LDA run on TiN3Cl3 [P-1, #2], neutral Cl-site vacancy (VCl) (site 2 of 3), 28-atom cell finished: total magnetic moment per cell = 1 μ_B, maximum spin magnetic moment on a single atom = 0.571 μ_B
LDA run on Sr3BaS4 [P4/mmm, #123], neutral Sr-site vacancy (VSr) (site 2 of 2), 32-atom cell (remark: doubtful: the moment doesn't fit the electron count, so bands are partly filled on this k-mesh) finished: total magnetic moment per cell = 1.484 μ_B, maximum spin magnetic moment on a single atom = 0.122 μ_B
mBEEF run on Zn3V2O8 [Cmce], Ir substituting for Zn (site 2 of 2), 1 in 6 finished: total magnetic moment per cell = 1 μ_B, maximum spin magnetic moment on a single atom = 0.468 μ_B
r2SCAN run on LiNiSO4F [P-1], Pb substituting for Li, 1 in 4 (remark: doubtful) finished: total magnetic moment per cell = 0.345 μ_B, maximum spin magnetic moment on a single atom = 1.636 μ_B